Simulation summary

Q: What does r2SCAN give for a dilute Tl solute in B20 CoSi (space group P213)?
A: The Tl solution enthalpy is 3.62 eV, the thallium solution energy E$_{sol}$ at saturation is 3.62 eV and the V(cell with one Tl solute) − V(pristine cell) is 12.5 Å^3.

Q: What does r2SCAN give for CaAg$_{2}$Zn$_{9}$ (space group I4$_{1}$/amd)?
A: The ΔE for the lowest-energy site swap of two unlike atoms is -0.27 eV.

Q: What does r2SCAN give for the (01-12) surface of Ba15Zr12Ti4SnO48 (space group R3m)?
A: The E$_{surf}$ is 1.1 J m⁻².

Q: What does HSE06 give for Ba$_{2}$Sc$_{2}$O$_{5}$ (space group C2/m)?
A: The calculated band gap is 5.2 eV.

Q: What does r2SCAN give for Y$_{3}$ZnSi$_{2}$ (space group Pnma)?
A: The cell volume per atom is 23 Å^3/atom.

Task: estimate the r2SCAN result for Mg$_{7}$SiN$_{6}$ (space group Ibam).
Answer: total magnetic moment per atom 0.0 μB/atom

Q: What does r2SCANh give for MgFeCrO4 (space group P4122)?
A: The cell volume per atom is 10 Å^3/atom.

Task: estimate the r2SCAN result for Er$_{3}$HfN$_{4}$ (space group Cmmm).
Answer: crystallographic density D$_{x}$ 11.57 g cm⁻³, formation energy with respect to competing phases 4 meV per atom and electronic DOS g(E$_{F}$) 0.13 per eV per atom

Task: estimate the r2SCAN result for Ga$_{2}$TeSe$_{2}$ (space group I4$_{1}$md).
Answer: K$_{0}$ 26 GPa

Q: What does r2SCAN give for the (311) surface of Sc6Ga2N (space group Fm-3m)?
A: The E$_{surf}$ is 1.4 J m⁻².

Task: estimate the an optimally tuned hybrid (PBE-based, with a spin-orbit correction) result for KCu2NbS4 (space group Ama2).
Answer: calculated energy difference ΔE$_{g}$ between the smallest direct and fundamental band gaps using the optimally tuned (OT) hybrid 0.03 eV

Task: estimate the r2SCAN result for SrCu$_{4}$Si (space group P$\bar{6}$m2).
Answer: cell volume per atom 16 Å^3/atom

Q: What does r2SCAN give for CaU$_{2}$O$_{6}$ (space group Immm)?
A: The total magnetic moment per atom is 0.0 μB/atom.

Q: What does r2SCAN+rVV10 give for Sr$_{2}$ZnSi$_{2}$O$_{7}$ (space group P$\bar{4}$2$_{1}$m)?
A: The crystallographic density D$_{x}$ is 4.15 g cm⁻³, the formation energy with respect to competing phases is -26 meV per atom and the cohesive energy is 5.99 eV/atom.

Q: What does r2SCAN+rVV10 give for BiMg$_{2}$FeO$_{6}$ (space group R3)?
A: The crystallographic density D$_{x}$ is 6.12 g cm⁻³, the formation energy with respect to competing phases is 28 meV per atom and the cohesive energy is 4.80 eV/atom.

Q: What does RPBE give for the (110) surface of PdAu3 (space group I4/mmm)?
A: The workfunction is 4.8 eV.